First-principles data

monoclinic TaLaO₄, self-trapped electron
functional: r²SCAN
trapping energy: 0.07 eV
E_c − E_t: 1.45 eV
lattice distortion energy: 1.38 eV

Al₄CO₄ (Cmc2₁), self-trapped electron
functional: r²SCAN
remark: no self-trapped carrier was found
trapping energy: 0.00 eV